Co₄NiPtAl₆ [C2/m, no. 12] was studied in PET-OMat-S (machine-learned potential), where its G_Hill equals 60.39 GPa, its E_Hill equals 161.5 GPa, its maximum phonon frequency at Γ (simulation cell) equals 384.5 cm⁻¹, its ΔH_mix relative to Co₂PtAl₃ (Cmmm) and Co₂NiAl₃ (Cmmm) equals 4.933 meV per atom, its Poisson's ratio (Voigt–Reuss–Hill average) equals 0.337 and its aggregate compressional wave velocity V_P equals 5.790 km/s.
Within DFT-r2SCAN, Ba₃SrSe₃Te [Immm, no. 71] is found to have a G_Hill of 22.52 GPa, an E_Hill of 56.28 GPa, a ΔH_mix relative to Ba₄Se₃Te (I4/mmm) and Sr₄Se₃Te (I4/mmm) of 10.19 meV per atom, a Poisson's ratio (Voigt–Reuss–Hill average) of 0.250, an aggregate compressional wave velocity V_P of 3.740 km/s and a transverse sound velocity v_t of the polycrystalline aggregate of 2.160 km/s.
Within PET-MAD-S 1.6 (machine-learned potential), ordered Hf₃.₅Ti₀.₅Mo₃ [Pm, no. 6] is found to have a G_Hill of 43.14 GPa, an E_Hill of 117.9 GPa, a maximum phonon frequency at Γ (simulation cell) of 221.2 cm⁻¹, a ΔH_mix relative to Ti₄Mo₃ (R3̄m) and Hf₄Mo₃ (R3̄m) of 9.339 meV per atom, a Poisson's ratio (Voigt–Reuss–Hill average) of 0.367 and an aggregate compressional wave velocity V_P of 4.086 km/s.
Within PET-OMat-S (machine-learned potential), Cd₃ZnTe₃Se [Cm, no. 8] is found to have a G_Hill of 15.73 GPa, an E_Hill of 41.52 GPa, a maximum phonon frequency at Γ (simulation cell) of 178.3 cm⁻¹, a ΔH_mix relative to Cd₃ZnTe₄ (I4̄2m) and Cd₃ZnSe₄ (I4̄2m) of 6.770 meV per atom, a Poisson's ratio (Voigt–Reuss–Hill average) of 0.320 and an aggregate compressional wave velocity V_P of 3.300 km/s.
Within PET-OMat-S (machine-learned potential), Ba₂Co₅Ge₄ [C2/m, no. 12] is found to have a G_Hill of 32.56 GPa, an E_Hill of 84.48 GPa, a Poisson's ratio (Voigt–Reuss–Hill average) of 0.297, an aggregate compressional wave velocity V_P of 4.094 km/s, a transverse sound velocity v_t of the polycrystalline aggregate of 2.199 km/s and an elastic-constant Debye temperature T_D of 272.6 K.
Within DFT-PBEsol, K₂CuIrH₆ [P3̄m1, no. 164] is found to have a G_Hill of 12.90 GPa, an E_Hill of 33.44 GPa, a C11 of 41.82 GPa, a C12 of 13.10 GPa and a C13 of 0.30 GPa.
Within DFT-r2SCAN, Ga₄SiGeSe₂ [I4̄, no. 82] is found to have a G_Hill of 36.55 GPa, an E_Hill of 91.61 GPa, a ΔH_mix relative to Ga₂GeSe (I4̄2d) and Ga₂SiSe (I4̄2d) of 0.353 meV per atom, a Poisson's ratio (Voigt–Reuss–Hill average) of 0.253, an aggregate compressional wave velocity V_P of 4.821 km/s and a transverse sound velocity v_t of the polycrystalline aggregate of 2.771 km/s.
Within DFT-r2SCAN, Ta₂O₅ (tantalum pentoxide) [C2/m, no. 12] (remark: doubtful: it relaxed to a cell whose proportions differ from the given one's by over 8%) is found to have a G_Hill of 26.07 GPa, an E_Hill of 69.42 GPa, a Poisson's ratio (Voigt–Reuss–Hill average) of 0.331, an aggregate compressional wave velocity V_P of 4.152 km/s, a transverse sound velocity v_t of the polycrystalline aggregate of 2.086 km/s and an elastic-constant Debye temperature T_D of 268.3 K. Measurements on Ta2O5 (phase not stated) find a shear modulus of 58 GPa (effective C44 of textured sputtered film, surface acoustic waves), a Young's modulus of 116 GPa (film, ion-beam sputtered, 150 nm on fused silica, nanoindentation continuous stiffness), a Poisson's ratio of 0.23 (deposited film), a longitudinal speed of sound of 4.8 km/s (textured sputtered film, surface acoustic waves) and a transverse speed of sound of 2.6 km/s (textured polycrystalline sputtered film).
ScPtNiSn [F4̄3m, no. 216] was studied in PET-OMat-S (machine-learned potential), where its G_Hill equals 20.24 GPa, its E_Hill equals 57.80 GPa, its C11 equals 138.3 GPa, its C12 equals 130.5 GPa, its C44 equals 50.20 GPa and its Poisson's ratio (Voigt–Reuss–Hill average) equals 0.428.
Within PET-OMat-S+D3(BJ) (machine-learned potential), TiSi3C4 [Cm] is found to have a G_Hill of 115.4 GPa, an E_Hill of 290.3 GPa, a Poisson's ratio (Voigt–Reuss–Hill average) of 0.258, an aggregate compressional wave velocity V_P of 10.17 km/s, a transverse sound velocity v_t of the polycrystalline aggregate of 5.811 km/s and an elastic-constant Debye temperature T_D of 866.0 K.
Within PET-MAD-S 1.6 (machine-learned potential), Zn₂PAt [I4̄2d, no. 122] is found to have a G_Hill of 19.64 GPa, an E_Hill of 51.12 GPa, a C11 of 58.98 GPa, a C12 of 30.74 GPa, a C13 of 35.66 GPa and a C33 of 65.71 GPa.
HgZn₂SSe₂ [Cm, no. 8] was studied in PET-MAD-S 1.6 (machine-learned potential), where its G_Hill equals 24.28 GPa, its E_Hill equals 64.11 GPa, its Poisson's ratio (Voigt–Reuss–Hill average) equals 0.320, its aggregate compressional wave velocity V_P equals 3.877 km/s, its transverse sound velocity v_t of the polycrystalline aggregate equals 1.995 km/s and its elastic-constant Debye temperature T_D equals 231.7 K.